First-principles data

[MACE-MPA-0 (machine-learned potential)] tetragonal Ti₂Pt₂NiCuAl₂ (P-4m2, no. 115), [001] axis strained by -3%, remaining dimensions unchanged: E_strain = 8.085 meV atom⁻¹, σ (uniaxial, tension positive) = -6.351 GPa
[r²SCAN] rhombohedral In₂Al₅As₆Sb (R3m, no. 160), biaxial ε∥ = -2.25%, (0001) plane: E_strain = 11.83 meV atom⁻¹, mean biaxial stress (tension positive) = -3.278 GPa
[PBEsol] InSb2Te (P-1), -1.5% biaxial strain in the (010) plane: E_strain = 3.812 meV atom⁻¹, mean biaxial stress (tension positive) = -1.344 GPa
[PET-OMat-S (machine-learned potential)] monoclinic intermetallic Hf₂ZrIr₆Pt₃ (C2/m, no. 12), biaxial ε∥ = +0.75%, (001) plane: E_strain = 2.998 meV atom⁻¹, mean biaxial stress (tension positive) = 4.006 GPa
[modified Tersoff (force field)] lonsdaleite silicon, +0.5% uniaxial deformation along [0001]: E_strain = 0.286 meV atom⁻¹, σ (uniaxial, tension positive) = 0.915 GPa
[HSE06] cubic cadmium lanthanum oxide CdLa₃O (Pm-3m, no. 221), +1% uniaxial deformation along [110]: E_strain = 0.790 meV atom⁻¹, σ (uniaxial, tension positive) = 0.960 GPa
[r²SCAN] cubic aluminum nitride (AlN) (F-43m, no. 216), +1.5% uniaxial deformation along [111]: E_strain = 3.155 meV atom⁻¹, σ (uniaxial, tension positive) = 6.726 GPa
[r²SCAN] tetragonal niobium arsenide (NbAs) (I4₁md, no. 109), biaxial ε∥ = -1%, (110) plane: E_strain = 4.507 meV atom⁻¹, mean biaxial stress (tension positive) = -4.185 GPa